First-principles data

Calculations on Nb on In's site in InAl3P4 (P-43m) (an ordered alloy) with DD-RSH-CAM yield a nearest-neighbour Nb–P distance, charge state +2 of 2.40 Å, a displacement of Nb from the lattice site in charge state +2 of 0.03 Å, a nearest-neighbour Nb–P distance, charge state +1 of 2.43 Å, a displacement of Nb from the lattice site in charge state +1 of 0.01 Å, a nearest-neighbour Nb–P distance, charge state 0 of 2.46 Å and a displacement of Nb from the lattice site in charge state 0 of 0.01 Å.
With HSE06, we obtain for Nb_{Al} in ordered In0.5Al0.5P (No. 115) a nearest-neighbour Nb–P distance, charge state +2 of 2.39 Å, a displacement of Nb from the lattice site in charge state +2 of 0.01 Å, a nearest-neighbour Nb–P distance, charge state +1 of 2.43 Å, a displacement of Nb from the lattice site in charge state +1 of 0.00 Å, a nearest-neighbour Nb–P distance, charge state 0 of 2.47 Å and a displacement of Nb from the lattice site in charge state 0 of 0.01 Å.